Computed values

(131)-oriented Co4Ni4PtAl surface (Cmmm, #65) by r2SCAN -> work function 4.70 eV
ScIrS3 (R-3, #148) by r2SCAN -> K_0 117 GPa
(116)-oriented Cu2O surface (Ima2, #46) by r2SCAN+U+rVV10 (remark: may be polar) -> surface formation energy 1.01 J m⁻²
ScHf6TiN10 (C2/m) by r2SCAN -> modulus of elasticity in shear 138 GPa, elastic modulus 348 GPa
Sc7WN9 (P312) by r2SCAN -> D_calc 5.25 g/cm3, formation energy with respect to competing phases 70 meV atom⁻¹, cohesive energy per atom 6.46 eV atom⁻¹
Ta31Sb5Se4 (P4) by r2SCAN (remark: the magnetic order is undecided) -> net magnetization 0.01 μ_B/atom
CsSc2As2 (I4/mmm, #139) by r2SCAN+rVV10 (remark: the magnetic order is undecided) -> net magnetization 0.00 μ_B/atom
NbS2 (I4/m), (310) surface by PBEsol -> surface formation energy 0.38 J m⁻²
LaCo2Ge2 (I4/mmm, #139) by PBEsol -> K_0 125 GPa
Ti3ZnC (Pm-3m, #221) by r2SCAN -> K_0 160 GPa
BaSrAsF (P-1, #2) by r2SCAN -> D_calc 4.62 g/cm3, formation energy with respect to competing phases 38 meV atom⁻¹, cohesive energy per atom 4.29 eV atom⁻¹
LuCuZnSe3 (R3m) by r2SCAN -> ionisation energy of a hydrogen-like donor 72.9 meV, a_B* of a hydrogen-like donor 7.4 Å, static permittivity ε_s in the screened Coulomb potential of a point charge 13.1